Computed values

[r2SCANh] CsInSiO4 (R3, rhombohedral): cell volume per atom = 19.2 Å³/atom
[PET-MAD, harmonic, on a structure that the potential relaxed and DFT didn't] ScSb3S6 (Cmc21, orthorhombic): lowest zone-center optical phonon frequency (MLIP, imaginary shown as negative) = 26 cm-1, highest zone-centre mode wavenumber from an ML force field neglecting LO/TO splitting = 341 cm-1, minimum phonon frequency over cell-doubling q-points with a machine-learned interatomic potential (negative values denote imaginary frequencies) = -23 cm-1, imaginary soft-mode frequency from an ML potential (most negative value, 0 if none) = -23 cm-1, MLIP maximum phonon frequency = 354 cm-1
[HSE06] Ba2GaSi2O7Cl (P4bm): calculated smallest direct band-gap energy Eg,dir = 6.11 eV, density = 4.65 g/cm³, ΔE vs. competing phases = 52 meV per atom
[r2SCAN+rVV10] Bi2SnO4 (P42/mbc): density = 8.70 g/cm³, ΔE vs. competing phases = 304 meV per atom, cohesive energy (E_coh) = 4.05 eV atom⁻¹, density of states at the Fermi energy = 0.40 per eV per atom
[r²SCAN] Nb4V3Mn11 (P-3m1): heat of formation = 0.01 eV atom⁻¹
[PBEsol] CuV2S4 (Fd-3m): density = 4.33 g/cm³, ΔE vs. competing phases = 89 meV per atom, density of states at the Fermi energy = 0.63 per eV per atom; vs observed: density = 4.12 g/cm³ (spinel, X-ray density)
[r²SCAN] Ni6Ga3GeAs2 (Pmn21): bulk elastic modulus = 145 GPa
[r2SCAN+U] Al2Mo4O9 (P321): maximum local moment m_max = 1.69 Bohr magnetons, magnetisation μ0M = 0.00 T, ferromagnetic stabilization energy relative to the lowest competing magnetic order = -395 meV per magnetic atom
[optB86b-vdW] BiInTe (P-3m1, trigonal): magnetization M = 0.00 Bohr magnetons per atom
[r²SCAN] NiGe3 (P-3m1, trigonal): density = 6.93 g/cm³, ΔE vs. competing phases = 190 meV per atom, cohesive energy (E_coh) = 4.01 eV atom⁻¹, density of states at the Fermi energy = 0.35 per eV per atom
[r2SCAN+U] NiTiMoO6 (P-1): density = 4.34 g/cm³, ΔE vs. competing phases = 105 meV per atom
[PBEsol] ZrFeBi (F-43m, cubic): magnetization M = 0.33 Bohr magnetons per atom